Simulation summary

In experiments on Cr2Al (I4/mmm), the formation enthalpy is -32.7 kJ/mol, or -0.113 eV/atom (C11).
Task: estimate the RPBE result for C11b Cr2Al [I4/mmm] (remark: doubtful: it includes the strain energy of another functional's geometry).
Answer: ΔHf -0.1 eV atom⁻¹

In the lab, HfC (phase not stated) shows a mean surface energy of 1.825 J/m² (1773 K, multiphase equilibrium).
Q: What does DFT-PBE give for a B1 hafnium carbide(0 0 1) slab (7.0 Å slab)?
A: The surface energy is 1.8 J m-2.

Q: What does MACE-MPA-0 (machine-learned potential) give for PdPtSi [C2/m, no. 12] (remark: doubtful)?
A: The V/N is 16 Å³ per atom.

Q: What does optB86b-vdW give for NiPtCoFe [P4/mmm, no. 123]?
A: The near-Fermi-level density of states (DOS, window half-width ≈ 0.4 eV) is 0.868 states/eV per atom, the spin polarisation near the Fermi level is -41.12 % and the maximum atom-resolved spin moment is 2.836 μ_B.

Task: estimate the r²SCAN+D3(BJ) result for Sn2HfS4Se2 [Cm, no. 8].
Answer: V/N 24 Å³ per atom

Task: estimate the DFT-PBEsol result for the (100) surface of ZrGeTe [P4/nmm] (3.8 Å film).
Answer: work function 4.5 eV

Task: estimate the DFT-PBEsol result for a neutral Al interstitial in Al2O3 [R3m] (35-atom cell).
Answer: total spin moment ms of the cell 1 μ_B and maximum atom-resolved spin moment 0.041 μ_B

As measured, SnO2 (P42/mnm) has a = 4.737, c = 3.186 Å (rutile, 298 K) and a density of 6.99 g/cm³ (cassiterite, pure material).
Q: What does DFT-PBEsol give for rutile tin dioxide?
A: The unit-cell parameter a is 4.773 angstrom, the c is 3.217 angstrom, the ρ_calc is 6.830 g/cc, the average nearest-neighbor distance ⟨dNN⟩ is 2.067 angstrom and the minimum atomic pair distance r_min is 2.067 angstrom.

Q: What does rev-vdW-DF2 give for a SnGeSeTe(11-20) slab [R3m, no. 160] (4.2 Å slab)?
A: The surface energy is 0.3 J m-2.

Q: What does DFT-PBE give for GaBaGeH [Cm, no. 8] (biaxially strained by +4.5% in the (11-20) plane)?
A: The unit-cell parameter a is 7.917 angstrom, the b is 4.313 angstrom and the c is 5.465 angstrom.

Task: estimate the DFT-PBE result for a neutral Sb vacancy (3-fold site) in a sheet of Sb2Se3 (30-atom cell).
Answer: thickness d from the bottommost to the topmost atom 6.007 angstrom, average outward breathing displacement of the defect's nearest neighbours 0.226 angstrom and largest displacement magnitude among host-lattice atoms 0.342 angstrom

Task: estimate the PBEsol+D3 result for an isolated sheet of AuLiI4 [P21/c, no. 14] (1-layer-thick film).
Answer: hole eff. mass (directional harmonic avg.) 0.825 m0